Simulation summary

compound & space group & method & formation energy [eV/atom] \\
\hline
rhombohedral MgYLuNi9 & R3m & DFT (r2SCAN) & -0.34 \\